Calculated properties

Compound, Case, Theory, Remark, Result
amorphous HfO2 with 6.7 F atoms/nm², "C atom (bonded to 3 H and C; one of 2 alike) of intact adsorbed ZnEt2, coverage 0.84 per nm²", r2SCAN ΔSCF on r2SCAN+rVV10 geometries, "not checked against measurements; one small patch, and a learned potential made the glass; the surface is metastable, as it has a lower form; a bond of the surface opens", ΔBE(C 1s) relative to the C bonded to 3 H and C in gaseous diethylzinc -0.42 eV; initial-state part of the C 1s shift (relative to C bonded to 3 H and C in gaseous ZnEt2) 0.62 eV; ΔE_FS(C 1s) relative to C bonded to 3 H and C in gaseous ZnEt2 -1.04 eV
(2×1)-reconstructed Si(100) surface with each dimer atom capped by one Cl, "C atom (in C4H11O3P; bonded to 3 H and C) of reacted BuPO3H2 (bonded to the surface, from which Cl came loose), coverage 0.42 per nm²", HSE06 ΔSCF on r2SCAN+rVV10 geometries, not checked against measurements; other products may be lower, core-level C 1s binding-energy shift (relative to C bonded to 3 H and C in gaseous BuPO3H2) -0.40 eV
bare a-InGaZnO4, "C atom (in a molecule with no bond to the surface; bonded to 3 H and Si; C-Si 1.90 Å) of intact adsorbed SiMe4, coverage 0.86 per nm²", r2SCAN ΔSCF on r2SCAN+rVV10 geometries, "not checked against measurements; one small patch, and a learned potential made the glass", core-level C 1s binding-energy shift (relative to C bonded to 3 H and Si in gaseous SiMe4) 0.54 eV; initial-state part of the C 1s shift (relative to C bonded to 3 H and Si in gaseous SiMe4) 2.00 eV; final-state (screening) part of the C 1s shift (relative to C bonded to 3 H and Si in gaseous SiMe4) -1.46 eV
(101) face of alpha-cristobalite SiO2 carrying 4.9 hydroxyls per square nanometre as single silanols, "C atom (in C5H14InO; bonded to 3 H and C; one of 2 alike) of reacted InMe2(OiPr) (turned into C5H14InO (with H from the slab, on O)), coverage 0.61 per nm²", HSE06 ΔSCF on r2SCAN+rVV10 geometries, not checked against measurements; other products may be lower, "core-level C 1s binding-energy shift (relative to C bonded to 3 H and C in gaseous InMe2(OiPr), a mean over 2 such atoms) 0.74 eV"
pristine Ir(111), "C atom (bonded to 3 H and C; one of 3 alike) of intact adsorbed tBuNH2, coverage 0.98 per nm²", r2SCAN ΔSCF on r2SCAN+rVV10 geometries, not checked against measurements, "core-level C 1s binding-energy shift (relative to C bonded to 3 H and C in gaseous tBuNH2, after adding the adsorbate-free surface's work function) -0.44 eV; initial-state part of the C 1s shift (relative to C bonded to 3 H and C in gaseous tBuNH2, after adding the adsorbate-free surface's work function) 1.72 eV; final-state (screening) part of the C 1s shift (relative to C bonded to 3 H and C in gaseous tBuNH2, after adding the adsorbate-free surface's work function) -2.16 eV"
pristine Ru(0001), "C atom (in C14H18Ru; bonded to 2 H and 2 C; one of 2 alike) of reacted Ru(EtCp)2 (rearranged), coverage 0.99 per nm²", RPBE ΔSCF on r2SCAN+rVV10 geometries, "not checked against measurements; other products may be lower; the hole is probably overscreened in this small cell; a charge-transfer final state, so the main line may lie higher", "core-level C 1s binding-energy shift (relative to C bonded to 2 H and 2 C in gaseous Ru(EtCp)2, after adding the adsorbate-free surface's work function) 0.15 eV"
(2×1)-reconstructed Ge(100) surface with each dimer atom capped by one H, "C atom (in C6H18HfN3; bonded to 3 H and N; one of 6 alike) of the adsorbed product of the step Ge-H* + Hf(NMe2)4 → Ge-Hf(NMe2)3* + HNMe2, coverage 0.78 per nm²", PBEsol ΔSCF on r2SCAN+rVV10 geometries, not checked against measurements; the product may have lower forms, "C 1s CLS referenced to C bonded to 3 H and N in free Hf(NMe2)4, average of 8 like atoms -0.05 eV"
pristine Cu(111), "C atom (in C2H5; bonded to 2 H and C, and to 2 Cu of the surface) of the adsorbed product of the step ZnEt* → Zn* + Et* (earlier: ZnEt2 dissociates at its bond to Et), coverage 1.14 per nm²", PBEsol ΔSCF on r2SCAN+rVV10 geometries, not checked against measurements; the product may have lower forms, C 1s core-level shift vs. C bonded to 3 H and C in gaseous DEZ (adsorbate-free surface work function added) -1.84 eV
adsorbate-free hexagonal La2O3(0001), "C atom (bonded to N and 2 C, and to La of the surface) of intact adsorbed aniline, coverage 0.83 per nm²", r2SCAN ΔSCF on r2SCAN+rVV10 geometries, "not checked against measurements; a little less sure, as it converged slowly", C 1s BE shift from C bonded to N and 2 C in aniline vapor -0.38 eV; final-state (screening) part of the C 1s shift (relative to C bonded to N and 2 C in gaseous aniline) -1.19 eV
"bare, unpassivated (001) surface of the C54 polymorph of TiSi2", "C atom (bonded to 3 H and N; one of 8 alike) of intact adsorbed Ta(NMe2)5, coverage 0.64 per nm²", PBEsol ΔSCF on r2SCAN+rVV10 geometries, "not checked against measurements; the thin slab distorts; the surface is metastable, as it has a lower form; at best metastable, as a reacted form is lower; the hole is probably overscreened in this small cell", "C 1s binding energy plus the adsorbate-free surface's work function, minus the 1s binding energy of C bonded to 3 H and N in gas-phase Ta(NMe2)5 -1.10 eV"
clean monoclinic ZrO2(-111) surface, "C atom (bonded to 2 H, O and C; one of 4 alike) of intact adsorbed Si(OEt)4, coverage 0.75 per nm²", r2SCAN ΔSCF on r2SCAN+rVV10 geometries, not checked against measurements, "C 1s core-level shift (CLS) vs. gas-phase TEOS C bonded to 2 H, O and C -0.33 eV; initial-state part of the C 1s shift (relative to C bonded to 2 H, O and C in gaseous Si(OEt)4) 0.91 eV; final-state (screening) part of the C 1s shift (relative to C bonded to 2 H, O and C in gaseous Si(OEt)4) -1.24 eV"
bare Ta(110), "C atom (bonded to 3 H and Si; one of 2 alike) of intact adsorbed SiMe2(NMe2)2, coverage 0.81 per nm²", PBEsol ΔSCF on r2SCAN+rVV10 geometries, "not checked against measurements; at best metastable, as a reacted form is lower", "E_B(C 1s) + Φ(adsorbate-free surface) − E_B(C 1s, C bonded to 3 H and Si in SiMe2(NMe2)2 gas) -0.10 eV"